We ran r2SCAN on C15 V2Zr (Fd-3m) and found that its density of states within about 0.2 eV of the Fermi energy is 2.046 states/eV per atom, its free-carrier plasma energy averaged over all directions is 4.176 eV and its direction-averaged ρλ is 6.864 10⁻¹⁶ Ω m².